## KLaO6Ti2 (space group Amm2)
GGA-PBEsol results
longest distance from K to its first shell of neighbours: 2.883 Å

## K2O6TaV (space group Amm2), -2.25% (001) biaxial strain
GGA-PBEsol results
longest distance from K to its first shell of neighbours: 2.828 Å
strain normal to the (001) plane: 1.718 %

## K2Sn2Se5 (space group C2/c), at 4.5 GPa
r²SCAN results
longest distance from K to its first shell of neighbours: 4.045 Å
change in volume: -13.18 %

## KO6ScTi2 (space group Pmm2), at 15 GPa
GGA-PBEsol results
longest distance from K to its first shell of neighbours: 3.071 Å
change in volume: -9.979 %